Simulation summary

crystal	case	theory	remark	defect-induced ΔE$_{B}$(Zn 2p) (initial state, one atom 1.9 Å from the defect center, lower of 2 distinct values there) [eV]	initial-state Zn 2p core-level shift (CLS) in binding energy due to the defect for a single atom at 1.9 Å from its centre (higher in value of 2 inequivalent sites there) [eV]	defect-induced Zn 2p BE shift in the initial-state approximation (one atom, 2.0 Å from the defect center) [eV]	defect-induced Zn 2p BE shift in the initial-state approximation (one atom, 2.2 Å from the defect center) [eV]	defect-induced O 1s BE shift in the initial-state approximation (one atom, 2.7 Å from the defect center) [eV]	defect-induced O 1s BE shift in the initial-state approximation (one atom, 2.9 Å from the defect center) [eV]
amorphous Al$_{2}$O$_{3}$ film on amorphous InGaZn$_{4}$O$_{7}$	O vacancy with added N (charge 0; spin moment 1 μB; 2.2 Å into the amorphous InGaZn4O7 from the interface; nearest its centre are N at 0.0 Å, Zn at 1.9 Å and Zn at 1.9 Å) in a stack	PBEsol on HSE06 geometries	atoms' shifts narrowly missed their lab check; one small model of the interface	0.10	0.33	0.08	0.64	0.16	0.19